We ran DFT-r2SCAN on the (11-20) surface plane of trigonal CdPb₂Se₂Te [P-3m1] (8.6 Å thick film) and found that its ionization potential is 5.12 eV.